{"formula": "W2SeS2Te", "sg": "Cm", "xc": "BEEF-vdW", "calculated bandgap energy [eV]": 0.49}
{"formula": "barium titanate", "sg": "R-3", "xc": "r2SCAN+D3(BJ)-ATM", "calculated bandgap energy [eV]": 3.99, "lab value": "BaTiO3 (perovskite, P4mm): band gap 3.3 eV (approximate)"}
{"formula": "YAl2S3", "sg": "P-3m1", "xc": "DFT (PBEsol)", "calculated bandgap energy [eV]": 0.00}
{"formula": "rock-salt scandium monoselenide", "sg": "Fm-3m", "case": "+1.5% biaxial (110) strain at constant perpendicular cell length", "xc": "r2SCAN-L", "calculated bandgap energy [eV]": 0.00}
{"formula": "BaGa3Al", "sg": "I4mm", "xc": "hybrid DFT (HSE06)", "calculated bandgap energy [eV]": 0.00}
{"formula": "CuIn", "sg": "P6/mmm", "xc": "HSEsol", "calculated bandgap energy [eV]": 0.00}
{"formula": "zinc-blende GaN", "sg": "F-43m", "case": "+2.4% biaxial strain in the (110) plane", "xc": "DFT (LDA)", "calculated bandgap energy [eV]": 1.64, "lab value": "unstrained GaN (zincblende, F-43m): band gap 3.3 eV (low temperature)"}
{"formula": "PdAg", "sg": "Fddd", "xc": "HISS", "calculated bandgap energy [eV]": 0.00}